Sn<sub>2</sub>GeSi<sub>2</sub> (space group C2/m) by r2SCAN meta-GGA => polycrystalline transverse sound velocity 3.041 km/s, elastic-constant Debye temperature T<sub>D</sub> 338.2 K
Ba<sub>4</sub>S<sub>3</sub>O (space group P-43m) by AM05 => polycrystalline transverse sound velocity 1.107 km/s, elastic-constant Debye temperature T<sub>D</sub> 112.1 K
Rh2Co5RuNi4 (space group Cm) by SevenNet-0 (machine-learned potential) => polycrystalline transverse sound velocity 2.599 km/s, elastic-constant Debye temperature T<sub>D</sub> 383.6 K
NbV<sub>2</sub>W<sub>9</sub> (space group Immm) by DFT (PBEsol) => polycrystalline transverse sound velocity 2.792 km/s, elastic-constant Debye temperature T<sub>D</sub> 373.9 K